DFT results

| Crystal | Symmetry | Case | Theory | Remark | Result |
|---|---|---|---|---|---|
| ordered Hf0.5Zr0.5O2 | Pc | H–H defect pair (H_i–H_i), polar orthorhombic phase, Hf and Zr in alternate (001) planes, charge -1, spin 1/2, about C1 symmetry, nucleus: O with 1 H at 2.13 Å, 2 Hf at 2.13 to 2.20 Å and 2 Zr at 2.13 to 2.33 Å, 4.6 Å from the atom with the most spin | r²SCAN on HSE06 geometries | this charge is never the stable one; in a test radical the isotropic part was over 25% off the all-electron value | isotropic ¹⁷O hyperfine constant A_iso -18.6 MHz; anisotropic ¹⁷O hyperfine coupling constant b (A∥ = a + 2b) -5.65 MHz |
| amorphous InGaZnO4 (cooled at 3 K/ps) | - | H atom (neighbours Zn at 1.83 Å (which has 4 O); nearest O at 2.16 and 2.39 Å) with the most spin in its sphere at interstitial H (charge 0; as H on metal; nearest metals Zn at 1.8 Å, Ga at 2.2 Å, Zn at 2.4 Å, Zn at 2.6 Å and Ga at 2.7 Å) | r2SCAN | a learned potential made the glass; this form is never the stable one in HSE06 | spin-up minus spin-down s-electron count in the atomic PAW sphere 0.255 electrons |